We ran PBEsol on ZnInPTe (R3m) and found that its electron band mass is 0.05 mₑ.
When V8Au (I4/mmm) is calculated with SCAN+rVV10, the electronic density of states near the Fermi level (within about 0.2 eV) is 0.951 states/eV per atom.